Simulation summary

* Sc4GaAl3N8 [No. 8], C replacing N (CN) (site 6 of 8), 1/24 substitution: r²SCAN total spin magnetic moment of the cell 1 Bohr magnetons, largest atomic spin magnetic moment 0.535 Bohr magnetons
* (10-10)-oriented TaCrAlC surface [No. 186], film thickness 10.3 Å: AM05 (remark: doubtful) work function φ 3.78 eV